First-principles data

amorphous InGaZnO4 with a low mass density of 4.75 g cm⁻³, O atom (bonded to 2 In and 1 Ga; 3.37 Å from the defect) at interstitial H (charge +1; as a hydroxyl; nearest metals In at 2.8 Å, In at 2.8 Å, Ga at 2.8 Å, In at 2.9 Å and Ga at 2.9 Å)
functional: LAK on r²SCAN geometries
remark: such values missed their lab check; a learned potential made the glass
¹⁷O quadrupolar coupling constant C_Q: 4.08 MHz